compound; case; method; remark; result
amorphous Si₃N₄ surface with 4.3 NH₂ nm⁻² and 4.3 NH nm⁻²; "RuO4 adsorbed on a full inhibitor layer of benzotriazole (bound by benzotriazole + NH2* → C6H4N3* + NH3; 3.4 per nm²), surface cell area 1.16 nm², p = 10 Pa"; transition-state theory on HSE06-D3(BJ)//r2SCAN+rVV10; "not checked against measurements; one patch of a glass that a learned potential made; the slab has a lower form; with estimated vibrations"; log10 θ_mol,eq (fractional, non-reactive) at 250 °C -6.0
bare (100) face of TiN; ethanol adsorbed, surface cell area 1.16 nm², p = 10 Pa; transition-state theory on optB88-vdW//r2SCAN+rVV10; not checked against measurements; log10 θ_mol,eq (fractional, non-reactive) at 250 °C -4.8
a-Al₂O₃ with a surface OH coverage of 7.2 per nm²; "MoCl5 adsorbed on a full inhibitor layer of acetic acid (bound by AcOH + OH* → C2H3O2* + H2O; 5.4 per nm²), less one molecule per cell,, surface cell area 1.11 nm², p = 10 Pa"; transition-state theory on optB88-vdW//r2SCAN+rVV10; "not checked against measurements; one patch of a glass that a learned potential made; the reference layer relaxed to a lower form; the slab has a lower form; with estimated vibrations"; log10 θ_mol,eq (fractional, non-reactive) at 400 °C -6.3
clean W(110); "MoCl5 adsorbed on a full inhibitor layer of (dimethylamino)dimethyl(octyl)silane (bound by SiMe2(nOct)(NMe2) → SiC11H26N* + CH3*; 1.3 per nm²), less one molecule per cell,, surface cell area 1.48 nm², p = 10 Pa"; transition-state theory on rev-vdW-DF2//r2SCAN+rVV10; "not checked against measurements; the inhibitors move aside, over an unknown barrier; with estimated vibrations"; log10 θ_mol,eq (fractional, non-reactive) at 400 °C 0.0
monoclinic ZrO₂(1̄11), hydroxylated (4.5 bridging OH per nm²); "tetrakis(dimethylamido)hafnium adsorbed on a full inhibitor layer of trimethoxy(propyl)silane (bound by Si(nPr)(OMe)3 + H* → SiC5H13O2* + CH4O; 2.3 per nm²), less one molecule per cell,, surface cell area 1.33 nm², p = 10 Pa"; transition-state theory on rev-vdW-DF2//r2SCAN+rVV10; "not checked against measurements; with estimated vibrations"; log10 θ_mol,eq (fractional, non-reactive) at 250 °C -6.2
clean Pt(111); MoO2Br2 adsorbed, surface cell area 1.07 nm², p = 10 Pa; transition-state theory on optB88-vdW//r2SCAN+rVV10; "not checked against measurements; its electronic state is in doubt; the adsorbed molecule has a nearly broken bond"; log10 θ_mol,eq (fractional, non-reactive) at 250 °C -0.1
clean Ru(0001); "(cyclopentadienyl)trimethoxohafnium adsorbed on a full inhibitor layer of bis(dimethylamino)dimethylsilane (bound by SiMe2(NMe2)2 → SiC6H17N2* + ½ H2; 1.9 per nm²), less one molecule per cell,, surface cell area 1.57 nm², p = 10 Pa"; transition-state theory on r2SCAN+rVV10; "not checked against measurements; with estimated vibrations"; log10 θ_mol,eq (fractional, non-reactive) at 250 °C -2.0
clean Cu(111); "MoCl5 adsorbed on a full inhibitor layer of ethanol (bound by EtOH → C2H5O* + ½ H2; 4.7 per nm²), less one molecule per cell,, surface cell area 1.48 nm², p = 10 Pa"; transition-state theory on rev-vdW-DF2//r2SCAN+rVV10; "not checked against measurements; the inhibitors move aside, over an unknown barrier; with estimated vibrations"; log10 θ_mol,eq (fractional, non-reactive) at 400 °C 0.0
methylated amorphous SiO2 (a model of SiOCH), with 2.8 Si-CH3 and 1.4 OH per nm²; "bis(acetylacetonato)dicarbonylruthenium adsorbed on a full inhibitor layer of (dimethylamino)trimethylsilane (bound by SiMe3(NMe2) + H* → SiC3H9* + C2H7N; 0.7 per nm²), 1.45 nm² cell, gas at 10 Pa"; transition-state theory on r2SCAN+rVV10; "not checked against measurements; one patch of a glass that a learned potential made; the slab may have a lower form; with estimated vibrations"; log10 θ_mol,eq (fractional, non-reactive) at 250 °C -6.5
a-HfO₂ with a surface OH coverage of 6.7 per nm²; "methoxo(methyl)bis(methylcyclopentadienyl)hafnium adsorbed on a full inhibitor layer of trimethoxy(propyl)silane (bound by Si(nPr)(OMe)3 + H* → SiC5H13O2* + CH4O; 2.5 per nm²), less one molecule per cell,, surface cell area 1.19 nm², p = 10 Pa"; transition-state theory on rev-vdW-DF2//r2SCAN+rVV10; "not checked against measurements; one patch of a glass that a learned potential made; with estimated vibrations"; log10 θ_mol,eq (fractional, non-reactive) at 250 °C -6.4
clean Mo(110); "MoCl5 adsorbed on a full inhibitor layer of pyrrole (bound by pyrrole → C4H4N* + ½ H2; 4.6 per nm²), less one molecule per cell,, surface cell area 1.54 nm², p = 10 Pa"; transition-state theory on optB88-vdW//r2SCAN+rVV10; "not checked against measurements; the inhibitors move aside, over an unknown barrier; with estimated vibrations"; log10 θ_mol,eq (fractional, non-reactive) at 400 °C 0.0
Si(100)-(2×1), with one H on each dimer atom; "tetrakis(dimethylamido)hafnium adsorbed on a full inhibitor layer of butylphosphonic acid (bound by BuPO3H2 + H* → PC4H10O3* + H2; 5.1 per nm²), less one molecule per cell,, 1.18 nm² cell, gas at 10 Pa"; transition-state theory on r2SCAN+rVV10; "not checked against measurements; with estimated vibrations"; log10 θ_mol,eq (fractional, non-reactive) at 250 °C -9.6
Cu₂O(100) with 5.6 bridging OH per 100 Å² (model for the native oxide on copper); HfCl4 adsorbed, surface cell area 1.43 nm², p = 10 Pa; transition-state theory on HSE06-D3(BJ)//r2SCAN+rVV10; not checked against measurements; log10 θ_mol,eq (fractional, non-reactive) at 250 °C 0.0